- TmMoO4 (C2/c): DFT (r2SCAN) density 7.76 g/cm³, energy above competing phases 12 meV/atom
- Ba3IrAu (P21/m): DFT (r2SCAN) density 7.20 g/cm³, energy above competing phases 52 meV/atom, cohesive energy 3.75 eV/atom, states at Fermi level 0.80 per eV per atom
- Hf6NiSb2 (P-62m): DFT-PBEsol density 12.66 g/cm³, energy above competing phases -65 meV/atom, states at Fermi level 0.59 per eV per atom
- ZrTa2N (P4/nmm): DFT (r2SCAN) density 12.59 g/cm³, energy above competing phases 36 meV/atom, cohesive energy 7.54 eV/atom, states at Fermi level 0.62 per eV per atom
- ScAsTe (Pnma): rev-vdW-DF2 density 6.17 g/cm³, energy above competing phases -18 meV/atom
- BiInO4 (P2/c): r2SCAN+rVV10 density 8.30 g/cm³, energy above competing phases 19 meV/atom, cohesive energy 4.13 eV/atom
- SrCd (Pm-3m): DFT (r2SCAN) density 5.03 g/cm³, energy above competing phases -15 meV/atom, cohesive energy 1.77 eV/atom, states at Fermi level 0.69 per eV per atom
- CaMo2O4 (Pnma): r2SCAN+U density 5.89 g/cm³, energy above competing phases -45 meV/atom
- SrMg4Pd (Cmcm): DFT (r2SCAN) density 3.22 g/cm³, energy above competing phases 38 meV/atom, cohesive energy 2.41 eV/atom, states at Fermi level 0.56 per eV per atom
- TiCoPt2 (P4/mmm): DFT (r2SCAN) density 14.71 g/cm³, energy above competing phases -21 meV/atom, cohesive energy 5.95 eV/atom, states at Fermi level 0.25 per eV per atom
- LaCuS3 (P21): DFT (r2SCAN) density 4.63 g/cm³, energy above competing phases 107 meV/atom, cohesive energy 4.64 eV/atom
- URhGe (Pnma): DFT (r2SCAN) density 12.03 g/cm³, energy above competing phases -64 meV/atom, cohesive energy 5.67 eV/atom, states at Fermi level 0.73 per eV per atom
- Ca2Ni3Si2 (Pmma): DFT (r2SCAN) density 4.31 g/cm³, energy above competing phases 8 meV/atom, cohesive energy 4.48 eV/atom, states at Fermi level 0.58 per eV per atom
- AlTi4Te8 (F-43m): r2SCAN+rVV10 density 5.76 g/cm³, energy above competing phases 7 meV/atom, cohesive energy 4.13 eV/atom
- Y2PtGa (P21/m): DFT (r2SCAN) density 8.02 g/cm³, energy above competing phases 28 meV/atom, cohesive energy 5.22 eV/atom, states at Fermi level 0.70 per eV per atom
- ScGe3Te6 (P21/m): r2SCAN+rVV10 density 5.85 g/cm³, energy above competing phases 87 meV/atom, cohesive energy 3.46 eV/atom, states at Fermi level 0.16 per eV per atom
- NiAs-type IrSb: DFT (r2SCAN) density 13.33 g/cm³, energy above competing phases 97 meV/atom, cohesive energy 5.04 eV/atom, states at Fermi level 0.45 per eV per atom
- Ca6Cd2O (C2/m): r2SCAN+rVV10 density 3.23 g/cm³, energy above competing phases 47 meV/atom, cohesive energy 2.94 eV/atom, states at Fermi level 0.63 per eV per atom
- Y2ZrO5 (Cmcm): DFT (r2SCAN) density 4.63 g/cm³, energy above competing phases 49 meV/atom, cohesive energy 7.32 eV/atom
- Fe2TiO5 (P-1): DFT (r2SCAN) density 4.37 g/cm³, energy above competing phases 98 meV/atom, cohesive energy 5.73 eV/atom [experiment: Fe2TiO5 (pseudobrookite, Cmcm): density = 4.36 g/cm³ (from X-ray cell)]
- TbCoC2 (Amm2): DFT (r2SCAN) density 8.37 g/cm³, energy above competing phases 9 meV/atom, states at Fermi level 0.34 per eV per atom
- NaNd(CO3)2 (Pmc21): DFT (r2SCAN) density 3.96 g/cm³, energy above competing phases 27 meV/atom
- Th5Ge4As (I4/m): r2SCAN+rVV10 density 9.10 g/cm³, energy above competing phases -1 meV/atom, cohesive energy 6.17 eV/atom, states at Fermi level 0.32 per eV per atom
- AlCr4S8 (F-43m): DFT (r2SCAN) density 3.39 g/cm³, energy above competing phases 21 meV/atom, cohesive energy 4.20 eV/atom, states at Fermi level 0.70 per eV per atom
- AlIr2O6 (P321): DFT (r2SCAN) density 9.50 g/cm³, energy above competing phases 55 meV/atom, cohesive energy 5.37 eV/atom, states at Fermi level 0.59 per eV per atom
- LuWN3 (C2/c): DFT (r2SCAN) density 8.91 g/cm³, energy above competing phases -76 meV/atom, cohesive energy 6.50 eV/atom
- Pb7ZnTi8O24 (Pm): B3LYP density 6.68 g/cm³, energy above competing phases 39 meV/atom
- BaPd2Se4 (P21/m): DFT (r2SCAN) density 6.15 g/cm³, energy above competing phases -7 meV/atom, cohesive energy 3.85 eV/atom
- Hf4GaC2 (P63/mmc): DFT (r2SCAN) density 11.79 g/cm³, energy above competing phases 74 meV/atom, cohesive energy 7.01 eV/atom, states at Fermi level 0.30 per eV per atom
- Ta6V3Ni3C2 (Imm2): DFT (r2SCAN) density 12.65 g/cm³, energy above competing phases -3 meV/atom, cohesive energy 6.93 eV/atom, states at Fermi level 0.71 per eV per atom
- Ga4SnSb2Te (I-4): r2SCAN+rVV10 density 5.49 g/cm³, energy above competing phases 26 meV/atom, cohesive energy 3.12 eV/atom
- MnCo2Ga4 (Immm): DFT (r2SCAN) density 7.78 g/cm³, energy above competing phases 115 meV/atom, cohesive energy 3.54 eV/atom, states at Fermi level 0.19 per eV per atom